{"formula": "monoclinic Ba₄As₂BrCl", "sg": "P2/m", "xc": "r2SCAN+rVV10", "mh* along b [mₑ]": 1.8, "hole effective mass at 6° from the a axis [mₑ]": 3.9, "m* of holes at 6° from the normal to (001) [mₑ]": 11}
{"formula": "orthorhombic Rb₈Sb₂Se", "sg": "Immm", "xc": "r2SCAN+rVV10", "mh* along b [mₑ]": 2.4, "m*h,a [mₑ]": 2.4, "hole effective mass along [001] [mₑ]": 3.0}